According to DFT (r2SCAN), Tc23Ni6Pd15 intermetallic (space group Pm, No. 6) has a net spin moment of 0.00 μB per atom.
At the DFT (r2SCAN) level, Li8Ti12B32Cl (space group R-3m) shows a cell volume per atom of 9.9 Å^3/atom.